DFT results

Within PBEsol+DMFT, monoclinic fergusonite LuNbO$_{4}$ is found to have a max. long-lived d moment (PM state) of 0.062 μ_B and an instantaneous d-shell moment (maximum over sites) of 1.373 μ_B.